Calculated properties

* rhombohedral Li$_3$VS$_3$Se (space group R3m, #160): PBEsol (remark: doubtful) hole mass (harmonic mean over directions) 1.798 m_e
* monoclinic Sn$_3$GeSSe$_7$ (space group Cm, #8), 2D form, 2 layers: r²SCAN+D3(BJ) hole mass (harmonic mean over directions) 0.327 m_e
* RbMgSb (space group P4/nmm): LDA hole mass (harmonic mean over directions) 0.463 m_e, shear modulus (Hill average) 14.81 GPa, Young's modulus (Hill average) 37.31 GPa, elastic constant C11 57.36 GPa, elastic constant C12 8.94 GPa
* Sr2ZnP2 (space group Ibam): AM05 hole mass (harmonic mean over directions) 0.412 m_e
* monoclinic Ag2 Be1 Se2 Si1 Te2 (space group #5): r²SCAN (remark: doubtful) hole mass (harmonic mean over directions) 0.759 m_e
* orthorhombic Sn$_2$PbTeO$_4$Br$_2$ (space group Amm2, #38): r²SCAN hole mass (harmonic mean over directions) 1.310 m_e
* FeGeOSe (space group Pca21): HSE06 (remark: not the ground state) hole mass (harmonic mean over directions) 0.583 m_e, largest spin moment on one atom 3.428 μB
* monoclinic Al$_5$GaP$_4$As$_2$ (space group Cm, #8): MVS hole mass (harmonic mean over directions) 0.331 m_e
* CsRbAu2S4 (space group P4/m): HLE17 hole mass (harmonic mean over directions) 1.203 m_e
* monoclinic In$_3$GaTe$_2$Se$_2$ (space group Pm, #6): MVS hole mass (harmonic mean over directions) 0.412 m_e
* orthorhombic LiSnBr$_3$ (space group Cmc2$_1$, #36), 2D form, 1 layer: vdW-DF2 hole mass (harmonic mean over directions) 1.233 m_e
* trigonal BeSe (beryllium selenide) (space group P$\bar{3}$m1, #164): SOGGA11 hole mass (harmonic mean over directions) 0.487 m_e
* monoclinic Zn$_6$S$_2$SeTe$_3$ (space group Cm, #8): r²SCAN hole mass (harmonic mean over directions) 0.279 m_e
* rhombohedral Ba$_2$SrSi$_3$O$_9$ (space group R$\bar{3}$m, #166): HSE06 hole mass (harmonic mean over directions) 1.839 m_e, energy of mixing from BaSiO3 and SrSiO3 in the R-3m structure 11.21 meV/atom
* orthorhombic Cu$_4$Cd$_2$HfSnS$_8$ (space group Amm2, #38): PBEsol (remark: doubtful: it relaxed to a cell whose proportions differ from the given one's by over 8%) hole mass (harmonic mean over directions) 0.323 m_e, energy of mixing from Cu2CdSnS4 and Cu2CdHfS4 in the I-42m structure 0.800 meV/atom
* orthorhombic BaCu$_2$HfSe$_4$ (space group I222, #23): PBEsol hole mass (harmonic mean over directions) 0.457 m_e